According to r2SCAN on HSE06 geometries, Na on Al's site in wurtzite AlN (P63mc) (charge +1, spin 3/2, about C3v symmetry, nucleus: N with 3 Al at 1.86 Å and 1 Na at 2.22 Å, 3.49 Å from the atom with the most spin) has a quadrupole coupling eQVzz/h of ¹⁴N of 1.95 MHz and a net spin on the atom (in its Voronoi cell) of 0.328 electrons.
According to PBEsol on HSE06 geometries, the Cd-Zn pair (Cd_Ga–Zn_Ga) in alpha-gallium nitride (charge -1, spin 1/2, about C1 symmetry, nucleus: N with 3 Ga at 1.92 to 1.93 Å and 1 Zn at 2.02 Å, 3.07 Å from the atom with the most spin) (remark: the sign means little, as η is near 1) has a quadrupole coupling eQVzz/h of ¹⁴N of -0.25 MHz.
At the r2SCAN on HSE06 geometries level, the Be-Mg pair (Be_B–Mg_B) in cubic boron nitride (charge -1, spin 1/2, about Cs symmetry, nucleus: N with 4 B at 1.54 to 1.57 Å, 2.31 Å from the atom with the most spin, mean of 2 alike) shows a quadrupole coupling eQVzz/h of ¹⁴N of 0.38 MHz and a net spin on the atom (in its Voronoi cell) of 0.057 electrons.
At the r2SCAN on HSE06 geometries level, N on O's site next to Sr on La's site in hexagonal La2O3 (P-3m1) (charge +3, spin 1/2, on the O site with 4 La at a mean 2.39 Å, about C1 symmetry, nucleus: N with 2 O at 1.35 Å, 1 Sr at 2.66 Å and 3 La at 2.68 to 3.29 Å, part of the defect and with the most spin) shows a quadrupole coupling eQVzz/h of ¹⁴N of 4.84 MHz and a net spin on the atom (in its Voronoi cell) of 0.565 electrons.
At the r2SCAN on HSE06 geometries level, the B-N pair (B_C–N_C) in diamond (carbon) (charge -1, spin 1/2, about Cs symmetry, nucleus: N with 2 C at 1.45 Å and 1 B at 1.52 Å, part of the defect, 2.0 Å from the atom with the most spin) shows a quadrupole coupling eQVzz/h of ¹⁴N of -4.14 MHz and a net spin on the atom (in its Voronoi cell) of 0.199 electrons.
At the r2SCAN on HSE06 geometries level, the N-Sc pair (N_O–Sc_Hf) in m-hafnium oxide (charge -1, spin 1/2, on the O site with 4 Hf at a mean 2.20 Å, about C1 symmetry, nucleus: N with 3 Hf at 2.13 to 2.19 Å and 1 Sc at 2.53 Å, part of the defect and with the most spin) (remark: this charge is never the stable one) shows a quadrupole coupling eQVzz/h of ¹⁴N of 6.05 MHz and a net spin on the atom (in its Voronoi cell) of 0.779 electrons.
According to r2SCAN on HSE06 geometries, the Mg-N pair (Mg_Si–N_C) in 4H-silicon carbide (4H polytype, charge 0, spin 1/2, on the hexagonal site of C and the quasi-cubic site of Si, about C1 symmetry, nucleus: N with 3 Si at 1.82 to 1.83 Å and 1 Mg at 2.07 Å, part of the defect, 3.48 Å from the atom with the most spin) has a quadrupole coupling eQVzz/h of ¹⁴N of -2.20 MHz and a net spin on the atom (in its Voronoi cell) of 0.007 electrons.